Calculated properties

monoclinic W$_{2}$MoSi$_{4}$Ge$_{2}$ (C2); GGA-PBE (remark: without LO-TO splitting); top zone-centre optical mode: 390 cm^-1